First-principles data

| compound | symmetry | method | result | experimental value |
|---|---|---|---|---|
| N₂TaTi | P6₃/mmc | r²SCAN | crystal density 10.59 g/cc; cohesive energy 7.14 eV atom⁻¹; Fermi-level density of states 0.465 per eV per atom | - |
| GeMg₂O₄ | Fd-3m | r²SCAN | crystal density 4.39 g/cc; energy above the convex hull of competing phases -18 meV/atom; cohesive energy 5.23 eV atom⁻¹ | density 4.389 g/cm³ (spinel, single crystal, 298 K) |
| Cs₂In₂O₃ | R32 | r²SCAN+rVV10 | crystal density 5.93 g/cc; energy above the convex hull of competing phases -6 meV/atom; cohesive energy 3.77 eV atom⁻¹ | - |
| Ba4Pb2Ti4SnNb4O24 | P-42m | r²SCAN | crystal density 6.57 g/cc; cohesive energy 6.21 eV atom⁻¹; Fermi-level density of states 0.20 per eV per atom | - |
| O₁₂PoTe₃ | R-3 | r²SCAN | crystal density 6.77 g/cc; energy above the convex hull of competing phases 91 meV/atom; cohesive energy 3.51 eV atom⁻¹ | - |
| BSe₂Zr₃ | P6₃/mmc | r²SCAN | crystal density 6.64 g/cc; energy above the convex hull of competing phases -9 meV/atom; cohesive energy 6.07 eV atom⁻¹; Fermi-level density of states 0.31 per eV per atom | - |
| RhTe₂ | Pnma | GGA-PBEsol | crystal density 8.50 g/cc; energy above the convex hull of competing phases 27 meV/atom; Fermi-level density of states 0.41 per eV per atom | RhTe2 (pyrite, Pa-3): density 8.84 g/cm³ (polycrystal) |
| Ag2CdGeS4 | P-42m | r²SCAN | crystal density 4.76 g/cc; energy above the convex hull of competing phases 32 meV/atom; cohesive energy 3.23 eV atom⁻¹ | Ag2CdGeS4 (orthorhombic): density 4.827 g/cm³ (calculated from X-ray cell) |
| AlCdF₇Mn | P2₁/m | r²SCAN+U | crystal density 3.91 g/cc; energy above the convex hull of competing phases 39 meV/atom | - |
| IrLiO₆Tl₂ | P2₁/c | r²SCAN | crystal density 9.82 g/cc; energy above the convex hull of competing phases 30 meV/atom; cohesive energy 4.01 eV atom⁻¹; Fermi-level density of states 0.07 per eV per atom | - |
| Ba2CuMoO6 | Cmc21 | r²SCAN+U | crystal density 6.46 g/cc; energy above the convex hull of competing phases 24 meV/atom | - |
| Ca₂Co₁₁O₂₂ | P-1 | r²SCAN+U | crystal density 4.41 g/cc; energy above the convex hull of competing phases 86 meV/atom | - |